DFT results

Crystal  Space group  Method  Remark  Excess enthalpy over a mechanical mixture of I4/mmm Ba4Bi2O and I4/mmm Sr4Bi2O [meV atom⁻¹]
BaSr3Bi2O  Immm  DFT-PBEsol  doubtful: the cell and its end members may not have kept one structure  50.06